DFT results

Crystal  Space group  Method  Minimum germanium–oxygen bond distance d_min [Å]  Minimum mercury–oxygen bond distance d_min [Å]  Minimum potassium–oxygen bond distance d_min [Å]
GeHgK2O4  I-4  r²SCAN  1.77  2.24  2.58